* zinc-blende Si₀.₅Ge₀.₅ in No. 216, P_Si-V_Si associate, an ordered alloy, charge 0, spin 1/2, about C1 symmetry, nucleus: Ge with 3 Si at 2.42 to 2.50 Å, 3.64 Å from the atom with the most spin: DD-PBE0 on HSE06 geometries (remark: the ground state is unsure; the isotropic part lacks core polarization) ⁷³Ge isotropic HF parameter a -29.1 MHz, ⁷³Ge dipolar hyperfine constant T (A∥ = a_iso + 2T) -2.13 MHz
* germanium (Ge), V_Ge-V_Ge associate, at the measured lattice, charge -2, spin 1, about C2h symmetry, nucleus: Ge with 4 Ge at 2.45 to 2.49 Å, 2.49 Å from the atom with the most spin, mean of 4 alike: PBEsol on HSE06 geometries (remark: the ground state is unsure; probably depends on the cell's size; the isotropic part lacks core polarization) ⁷³Ge isotropic HF parameter a -3.18 MHz, ⁷³Ge dipolar hyperfine constant T (A∥ = a_iso + 2T) -0.32 MHz
* alpha-quartz germanium dioxide, F_O defect, charge 0, spin 1/2, about C1 symmetry, nucleus: Ge with 3 O at 1.77 to 1.78 Å, with the most spin: r2SCAN on HSE06 geometries (remark: this charge is never the stable one; the isotropic part lacks core polarization) ⁷³Ge isotropic HF parameter a -728 MHz, ⁷³Ge dipolar hyperfine constant T (A∥ = a_iso + 2T) -18.3 MHz